r2SCAN-D4//ωB97X-D3(BJ) run on the gas-phase dissociative ionization e⁻ + MnCp(CO)(SMe2) → MnCp(SMe2)⁺ + CO + 2 e⁻ (remark: not checked against measurements) finished: thermochemical onset at 0 K = 6.72 eV
rev-vdW-DF2 run on BH3* → BH2* + H* step on the (0001) facet of Ru precovered with 1.3 hfac per nm², 1.59 nm² cell, hfac: hexafluoroacetylacetonate (remark: this method missed its lab check on clean surfaces' barriers) finished: forward activation barrier from the adsorbed reactant = 0.31 eV, transition-state energy relative to the separately adsorbed products = 0.21 eV
r2SCAN ΔSCF on r2SCAN+rVV10 geometries run on monoclinic HfO2 with a fluorinated (001) face carrying bridging fluorine at an areal density of 7.6 nm⁻², surface Hf atom (bonded to 4 O and 2 F, and to Cl of the adsorbate; 1.1 Å below the adsorbate-free surface's top heavy atom) beside intact adsorbed Cl2, coverage 0.95 per nm² (remark: its lab check passed, but had no case like this; one of several forms of this termination; the surface is metastable, as it has a lower form; its calibration, in a metal, may not carry over; less sure for a transition metal in a compound) finished: BE(Hf 4f7/2) relative to E_vac of the surface prior to adsorption (single-line experimental calibration) = 22.70 eV
r2SCAN ΔSCF on HSE06 geometries run on amorphous HfO2/amorphous In3GaZn2O8 heterostructure, In atom (bonded to 1 H at 1.83 Å and 4 O at 2.02 to 2.19 Å; bonded to the added H; 1.3 Å into the amorphous In3GaZn2O8 from the interface) at an O vacancy with added 2 H (charge +2; 1.3 Å into the amorphous In3GaZn2O8 from the interface) in a stack (remark: atoms' shifts narrowly missed their lab check; one small model of the interface) finished: In 3d binding energy shift with respect to the same atom without the defect = 0.45 eV
hybrid DFT (HSE06) run on substitutional carbon (C_O) near the interface in an amorphous HfO2-on-InGaZnO4 stack, both layers amorphous, 3.1 Å into the amorphous InGaZnO4 from interface 1 (remark: one site in one model; one charge is only metastable; includes a wider rearrangement of the stack; its depth differs with its charge; this method missed its lab check) finished: Et − Ev (+2/+1), a-InGaZnO4 = 5.44 eV
PBEsol on HSE06 geometries run on HfSiO4 (I41/amd), Mn on Hf's site, charge +1, spin 2, about Cs symmetry, nucleus: O with 1 Si at 1.66 Å and 1 Hf at 2.16 Å, 2.92 Å from the atom with the most spin (remark: the ground state is unsure) finished: a_iso(¹⁷O) = -5.88 MHz, A_dip(¹⁷O) (A∥ = A_iso + 2A_dip) = -19.3 MHz, eQV_zz/h at the ¹⁷O nucleus = -7.35 MHz, local spin population from Voronoi analysis = 0.497 electrons
HSE06 ΔSCF on r2SCAN geometries run on amorphous In-Zn oxide (In:Zn = 2:1), Zn atom (neighbours O at 1.97, 2.00, 2.08, 2.12 and 2.19 Å; nearest metal Zn at 2.91 Å), defect-free, quenched sample 5 (remark: not checked against measurements; a learned potential made the glass) finished: EB(Zn 2p) − ⟨EB(Zn 2p, defect-free film)⟩ = 0.15 eV
PBE0-D3(BJ) on r2SCAN+rVV10 geometries run on CaMgSi2O6 (amorphous), reaction Si-O + HF → Si-F + H-O of one molecule with one Si-O bond, mean over 2 typical bonds (remark: barely checked against measurements; a learned potential made the glass; probably about 0.2 eV too low, to judge by coupled cluster on molecules; the search is unsure in glasses with a metal; many such bonds gave no path; the molecule may have easier ways to react) finished: transition-state energy relative to the gas-phase molecule and pristine glass = 0.86 eV